Relaxed structures from a DFT study of atomic O adsorbed on Ir(211) precovered with 1.6 (EtCp) per nm²

They can include metastable forms and reference structures, such as a clean host or a free molecule. Learned potentials proposed many of the starting structures, and made any amorphous part.

A slab (C21H27Ir120O), relaxed in rev-vdW-DF2 with the first 60 atoms held:
169
Lattice="13.643 0 0 -2.7286 13.3674 0 0 0 25" pbc="T T F"
Ir 6.822 0 6
Ir -0.273 1.337 6
Ir 6.276 2.674 6
Ir -0.819 4.01 6
Ir 5.73 5.347 6
Ir -1.364 6.684 6
Ir 5.184 8.02 6
Ir -1.91 9.357 6
Ir 4.639 10.694 6
Ir -2.456 12.031 6
Ir 2.183 0.446 6.788
Ir 8.732 1.782 6.788
Ir 1.637 3.119 6.788
Ir 8.186 4.456 6.788
Ir 1.091 5.792 6.788
Ir 7.64 7.129 6.788
Ir 0.546 8.466 6.788
Ir 7.094 9.803 6.788
Ir 0 11.139 6.788
Ir 6.549 12.476 6.788
Ir 11.187 0.891 7.575
Ir 4.093 2.228 7.575
Ir 10.642 3.565 7.575
Ir 3.547 4.901 7.575
Ir 10.096 6.238 7.575
Ir 3.002 7.575 7.575
Ir 9.55 8.912 7.575
Ir 2.456 10.248 7.575
Ir 9.004 11.585 7.575
Ir 1.91 12.922 7.575
Ir 0 0 8.363
Ir 6.549 1.337 8.363
Ir -0.546 2.674 8.363
Ir 6.003 4.01 8.363
Ir -1.091 5.347 8.363
Ir 5.457 6.684 8.363
Ir -1.637 8.02 8.363
Ir 4.912 9.357 8.363
Ir -2.183 10.694 8.363
Ir 4.366 12.031 8.363
Ir 9.004 0.446 9.151
Ir 1.91 1.782 9.151
Ir 8.459 3.119 9.151
Ir 1.364 4.456 9.151
Ir 7.913 5.792 9.151
Ir 0.819 7.129 9.151
Ir 7.367 8.466 9.151
Ir 0.273 9.803 9.151
Ir 6.822 11.139 9.151
Ir -0.273 12.476 9.151
Ir 4.366 0.891 9.938
Ir 10.914 2.228 9.938
Ir 3.82 3.565 9.938
Ir 10.369 4.901 9.938
Ir 3.274 6.238 9.938
Ir 9.823 7.575 9.938
Ir 2.729 8.912 9.938
Ir 9.277 10.248 9.938
Ir 2.183 11.585 9.938
Ir 8.732 12.922 9.938
Ir 13.346 1.326 10.727
Ir 6.247 2.667 10.718
Ir 12.795 4.012 10.711
Ir 5.701 5.341 10.714
Ir 12.252 6.679 10.718
Ir 5.167 8.017 10.717
Ir 11.705 9.36 10.731
Ir 4.614 10.69 10.718
Ir 11.169 12.021 10.724
Ir 4.065 13.362 10.724
Ir 8.71 1.772 11.446
Ir 1.061 5.788 11.449
Ir 2.161 0.429 11.483
Ir 1.608 3.103 11.462
Ir 8.153 4.454 11.454
Ir 7.606 7.136 11.484
Ir 0.52 8.47 11.452
Ir 7.066 9.789 11.484
Ir -0.018 11.146 11.478
Ir 6.535 12.465 11.454
Ir 3.001 7.584 12.244
Ir 11.197 0.889 12.298
Ir 4.105 2.205 12.285
Ir 10.645 3.546 12.276
Ir 3.545 4.913 12.268
Ir 10.1 6.255 12.275
Ir 9.551 8.919 12.286
Ir 2.466 10.25 12.3
Ir 9.017 11.585 12.331
Ir 1.911 12.914 12.287
Ir 6.553 1.335 13.132
Ir 13.091 2.692 13.09
Ir 5.997 3.997 13.13
Ir 5.442 6.675 13.113
Ir -1.637 8.026 13.132
Ir 4.903 9.365 13.114
Ir -2.17 10.693 13.137
Ir 4.369 12.034 13.128
Ir -2.725 13.36 13.107
Ir 12.548 5.342 13.153
Ir 8.95 0.444 13.748
Ir 1.879 1.804 13.78
Ir 8.427 3.114 13.769
Ir 1.354 4.481 13.777
Ir 7.88 5.752 13.758
Ir 0.746 7.104 13.755
Ir 0.277 9.749 13.764
Ir 6.79 11.16 13.765
Ir 7.311 8.445 13.901
Ir -0.325 12.485 13.92
Ir 3.718 3.59 14.492
Ir 10.264 4.876 14.485
Ir 4.302 0.915 14.56
Ir 10.819 2.255 14.602
Ir 3.233 6.166 14.608
Ir 9.739 7.511 14.554
Ir 2.671 8.881 14.589
Ir 9.19 10.232 14.569
Ir 2.111 11.524 14.551
Ir 8.671 12.941 14.59
H 0.773 1.722 15.823
O 3.21 7.589 15.908
C 7.483 8.452 16.077
C -0.099 12.544 16.1
H -1.029 7.959 16.193
H 5 11.597 16.213
C 3.337 0.47 16.409
C 8.573 7.464 16.369
C 8.115 9.778 16.377
C 0.941 11.501 16.369
C 10.63 0.045 16.55
C 10.179 1.467 16.547
H 0.019 4.03 16.461
H 6.478 8.251 16.47
H -1.105 12.385 16.513
C 12.079 0.067 16.611
C 4.732 0.204 16.644
C 12.505 1.455 16.677
C 11.347 2.3 16.717
H 8.347 6.451 16.708
C 9.809 8.143 16.683
C 9.516 9.596 16.66
H 0.673 10.494 16.693
H 7.52 10.614 16.741
C 2.215 12.109 16.675
H 2.825 1.336 16.822
H 9.171 1.763 16.834
C 0.259 1.899 16.818
H 7.276 12.626 16.97
H 9.982 12.626 16.98
H 5.416 0.902 17.13
H 11.357 3.325 17.082
C 0.457 3.356 17.216
C -1.337 8.161 17.23
H 10.141 10.31 17.2
C 4.703 11.905 17.229
H 1.528 3.599 17.28
H 4.805 13.001 17.284
H 10.952 6.472 17.354
H -1.339 9.255 17.369
H 3.192 10.366 17.425
H 0.774 1.21 17.512
C 10.927 7.564 17.51
C 3.274 11.46 17.528
H -0.58 7.735 17.906
H 5.4 11.46 17.957
H -0.004 3.575 18.192
H 10.667 7.726 18.576
H 3.032 11.698 18.584

A slab (C21H27Ir120O), relaxed in rev-vdW-DF2 with the first 60 atoms held:
169
Lattice="13.643 0 0 -2.7286 13.3674 0 0 0 25" pbc="T T F"
Ir 6.822 0 6
Ir -0.273 1.337 6
Ir 6.276 2.674 6
Ir -0.819 4.01 6
Ir 5.73 5.347 6
Ir -1.364 6.684 6
Ir 5.184 8.02 6
Ir -1.91 9.357 6
Ir 4.639 10.694 6
Ir -2.456 12.031 6
Ir 2.183 0.446 6.788
Ir 8.732 1.782 6.788
Ir 1.637 3.119 6.788
Ir 8.186 4.456 6.788
Ir 1.091 5.792 6.788
Ir 7.64 7.129 6.788
Ir 0.546 8.466 6.788
Ir 7.094 9.803 6.788
Ir 0 11.139 6.788
Ir 6.549 12.476 6.788
Ir 11.187 0.891 7.575
Ir 4.093 2.228 7.575
Ir 10.642 3.565 7.575
Ir 3.547 4.901 7.575
Ir 10.096 6.238 7.575
Ir 3.002 7.575 7.575
Ir 9.55 8.912 7.575
Ir 2.456 10.248 7.575
Ir 9.004 11.585 7.575
Ir 1.91 12.922 7.575
Ir 0 0 8.363
Ir 6.549 1.337 8.363
Ir -0.546 2.674 8.363
Ir 6.003 4.01 8.363
Ir -1.091 5.347 8.363
Ir 5.457 6.684 8.363
Ir -1.637 8.02 8.363
Ir 4.912 9.357 8.363
Ir -2.183 10.694 8.363
Ir 4.366 12.031 8.363
Ir 9.004 0.446 9.151
Ir 1.91 1.782 9.151
Ir 8.459 3.119 9.151
Ir 1.364 4.456 9.151
Ir 7.913 5.792 9.151
Ir 0.819 7.129 9.151
Ir 7.367 8.466 9.151
Ir 0.273 9.803 9.151
Ir 6.822 11.139 9.151
Ir -0.273 12.476 9.151
Ir 4.366 0.891 9.938
Ir 10.914 2.228 9.938
Ir 3.82 3.565 9.938
Ir 10.369 4.901 9.938
Ir 3.274 6.238 9.938
Ir 9.823 7.575 9.938
Ir 2.729 8.912 9.938
Ir 9.277 10.248 9.938
Ir 2.183 11.585 9.938
Ir 8.732 12.922 9.938
Ir 6.794 -0.001 10.732
Ir 13.342 1.331 10.718
Ir 6.258 2.669 10.725
Ir 12.796 4.006 10.721
Ir 5.709 5.333 10.716
Ir 12.253 6.679 10.719
Ir 5.155 8.017 10.717
Ir 11.707 9.35 10.716
Ir 4.608 10.694 10.717
Ir 11.168 12.027 10.717
Ir 1.068 5.79 11.447
Ir 2.151 0.428 11.481
Ir 8.71 1.787 11.479
Ir 1.615 3.109 11.452
Ir 8.163 4.439 11.477
Ir 7.615 7.117 11.459
Ir 0.519 8.467 11.457
Ir 7.062 9.796 11.457
Ir -0.031 11.143 11.488
Ir 6.525 12.482 11.453
Ir 9.001 11.594 12.246
Ir 11.196 0.899 12.306
Ir 4.109 2.216 12.279
Ir 10.643 3.559 12.287
Ir 3.547 4.917 12.281
Ir 10.108 6.219 12.282
Ir 3.004 7.58 12.294
Ir 9.551 8.924 12.267
Ir 2.458 10.251 12.321
Ir 1.913 12.917 12.284
Ir 13.629 0.005 13.113
Ir 6.555 1.334 13.129
Ir -0.544 2.685 13.122
Ir 6.005 4.006 13.139
Ir -1.085 5.338 13.134
Ir 5.457 6.685 13.089
Ir 11.999 8.013 13.138
Ir 4.909 9.362 13.101
Ir 11.449 10.684 13.115
Ir 4.37 12.035 13.147
Ir 9.007 0.393 13.769
Ir 1.87 1.81 13.759
Ir 1.342 4.455 13.771
Ir 7.883 5.816 13.764
Ir 0.766 7.106 13.753
Ir 7.352 8.483 13.793
Ir 0.246 9.768 13.764
Ir 6.753 11.12 13.759
Ir 8.404 3.123 13.907
Ir -0.338 12.473 13.907
Ir 3.726 3.558 14.491
Ir 9.723 7.599 14.491
Ir 4.26 0.913 14.555
Ir 10.839 2.178 14.558
Ir 10.289 4.928 14.558
Ir 3.233 6.198 14.584
Ir 2.656 8.876 14.595
Ir 9.241 10.181 14.605
Ir 2.094 11.566 14.558
Ir 8.67 12.897 14.595
H 6.335 8.202 15.756
O 9.209 11.604 15.912
C 8.604 3.178 16.085
C -0.162 12.532 16.084
H 0.09 2.467 16.179
C 3.173 0.507 16.376
C 9.685 2.181 16.38
C 9.244 4.501 16.384
C 0.948 11.565 16.375
H 7.6 2.993 16.485
H -1.162 12.316 16.482
H 4.908 3.211 16.602
C 2.499 6.631 16.562
C 3.946 6.577 16.631
C 2.117 8.073 16.558
H 5.716 10.465 16.581
C 2.163 12.295 16.636
C 4.58 0.376 16.676
H 9.455 1.173 16.732
H 2.558 1.347 16.703
C 10.927 2.853 16.685
C 10.647 4.307 16.651
H 8.664 5.351 16.749
C 4.453 7.93 16.677
C 3.338 8.842 16.672
H 0.738 10.563 16.749
C 5.87 8.309 16.794
H 1.834 5.856 16.947
H 1.141 8.406 16.91
H 4.537 5.723 16.964
H 3.414 9.86 17.046
H 6.466 1.261 17.11
C -0.209 2.788 17.188
H -0.164 3.889 17.204
H 11.286 5.031 17.16
H 3.036 11.906 17.165
C 6.144 9.726 17.28
H 7.226 9.914 17.325
H 12.009 1.174 17.44
H 6.413 7.549 17.382
C 5.436 1.298 17.506
C 12.034 2.273 17.524
C 4.959 2.742 17.61
H 0.527 2.408 17.914
H 3.957 2.809 18.063
H 5.649 3.341 18.224
H 5.718 9.901 18.28
H 5.491 0.864 18.524
H 11.801 2.515 18.581

A slab (C21H27Ir120O), relaxed in rev-vdW-DF2 with the first 60 atoms held:
169
Lattice="13.643 0 0 -2.7286 13.3674 0 0 0 25" pbc="T T F"
Ir 6.822 0 6
Ir -0.273 1.337 6
Ir 6.276 2.674 6
Ir -0.819 4.01 6
Ir 5.73 5.347 6
Ir -1.364 6.684 6
Ir 5.184 8.02 6
Ir -1.91 9.357 6
Ir 4.639 10.694 6
Ir -2.456 12.031 6
Ir 2.183 0.446 6.788
Ir 8.732 1.782 6.788
Ir 1.637 3.119 6.788
Ir 8.186 4.456 6.788
Ir 1.091 5.792 6.788
Ir 7.64 7.129 6.788
Ir 0.546 8.466 6.788
Ir 7.094 9.803 6.788
Ir 0 11.139 6.788
Ir 6.549 12.476 6.788
Ir 11.187 0.891 7.575
Ir 4.093 2.228 7.575
Ir 10.642 3.565 7.575
Ir 3.547 4.901 7.575
Ir 10.096 6.238 7.575
Ir 3.002 7.575 7.575
Ir 9.55 8.912 7.575
Ir 2.456 10.248 7.575
Ir 9.004 11.585 7.575
Ir 1.91 12.922 7.575
Ir 0 0 8.363
Ir 6.549 1.337 8.363
Ir -0.546 2.674 8.363
Ir 6.003 4.01 8.363
Ir -1.091 5.347 8.363
Ir 5.457 6.684 8.363
Ir -1.637 8.02 8.363
Ir 4.912 9.357 8.363
Ir -2.183 10.694 8.363
Ir 4.366 12.031 8.363
Ir 9.004 0.446 9.151
Ir 1.91 1.782 9.151
Ir 8.459 3.119 9.151
Ir 1.364 4.456 9.151
Ir 7.913 5.792 9.151
Ir 0.819 7.129 9.151
Ir 7.367 8.466 9.151
Ir 0.273 9.803 9.151
Ir 6.822 11.139 9.151
Ir -0.273 12.476 9.151
Ir 4.366 0.891 9.938
Ir 10.914 2.228 9.938
Ir 3.82 3.565 9.938
Ir 10.369 4.901 9.938
Ir 3.274 6.238 9.938
Ir 9.823 7.575 9.938
Ir 2.729 8.912 9.938
Ir 9.277 10.248 9.938
Ir 2.183 11.585 9.938
Ir 8.732 12.922 9.938
Ir 13.34 1.335 10.713
Ir 6.254 2.671 10.723
Ir 12.796 4.007 10.724
Ir 5.707 5.333 10.716
Ir 12.253 6.679 10.722
Ir 5.155 8.016 10.717
Ir 11.706 9.346 10.711
Ir 4.606 10.69 10.713
Ir 11.163 12.027 10.716
Ir 4.063 13.366 10.726
Ir 1.614 3.118 11.449
Ir 2.147 0.441 11.457
Ir 8.706 1.787 11.482
Ir 8.163 4.439 11.478
Ir 1.066 5.789 11.451
Ir 7.614 7.115 11.459
Ir 0.52 8.46 11.456
Ir 7.063 9.794 11.457
Ir -0.027 11.129 11.462
Ir 6.519 12.481 11.457
Ir 9 11.593 12.244
Ir 11.196 0.898 12.301
Ir 4.1 2.214 12.289
Ir 10.646 3.558 12.287
Ir 3.546 4.918 12.284
Ir 10.11 6.22 12.284
Ir 3.001 7.582 12.297
Ir 9.552 8.924 12.266
Ir 2.452 10.248 12.329
Ir 1.913 12.916 12.288
Ir 13.633 0.013 13.123
Ir 6.551 1.337 13.109
Ir -0.539 2.681 13.121
Ir 6 4.01 13.144
Ir -1.084 5.338 13.138
Ir 5.455 6.683 13.087
Ir 12.004 8.019 13.139
Ir 4.911 9.358 13.102
Ir 11.456 10.681 13.121
Ir 4.368 12.028 13.127
Ir 9.008 0.392 13.767
Ir 1.883 1.785 13.778
Ir 1.347 4.451 13.776
Ir 7.883 5.814 13.765
Ir 0.768 7.112 13.758
Ir 7.352 8.482 13.793
Ir 0.248 9.795 13.782
Ir 6.753 11.119 13.759
Ir -0.333 12.473 13.753
Ir 8.403 3.121 13.905
Ir 3.715 3.548 14.498
Ir 9.724 7.598 14.492
Ir 4.304 0.904 14.571
Ir 10.837 2.176 14.556
Ir 10.287 4.924 14.559
Ir 3.226 6.196 14.59
Ir 2.663 8.884 14.598
Ir 9.241 10.183 14.602
Ir 2.114 11.599 14.576
Ir 8.672 12.894 14.592
H 6.37 8.121 15.737
O 9.199 11.602 15.917
C 8.598 3.169 16.083
H 0.091 2.44 16.18
C 5.412 0.513 16.394
C 9.681 2.171 16.376
C 9.241 4.492 16.384
C 2.952 12.417 16.398
H -1.361 12.964 16.405
H 7.596 2.987 16.493
H -0.916 10.47 16.524
H 6.196 1.25 16.563
C 3.932 6.543 16.642
C 2.488 6.655 16.569
C 2.16 8.111 16.567
H 5.872 10.364 16.642
H 3.948 12.018 16.595
C 4.017 0.694 16.75
H 9.451 1.162 16.726
C 10.922 2.842 16.683
C 10.643 4.296 16.651
C 4.492 7.873 16.673
C 3.416 8.831 16.654
C 1.701 11.762 16.747
H 8.662 5.341 16.751
C 5.922 8.197 16.787
H 1.794 5.904 16.947
H 1.204 8.484 16.939
C 0.686 12.765 16.905
H 4.487 5.667 16.977
H 3.546 9.845 17.025
H 3.568 1.608 17.137
H 1.588 10.757 17.147
C -0.212 2.767 17.187
H -0.165 3.868 17.198
H 11.283 5.019 17.161
C -0.751 12.524 17.222
H 6.448 7.396 17.334
C 6.255 9.585 17.323
H 11.998 1.159 17.438
H 7.344 9.721 17.38
C -1.146 11.064 17.424
C 12.029 2.258 17.523
H -2.228 10.984 17.595
H 0.523 2.388 17.913
H -1.01 13.13 18.112
H 5.827 9.748 18.324
H -0.623 10.616 18.284
H 11.795 2.501 18.579
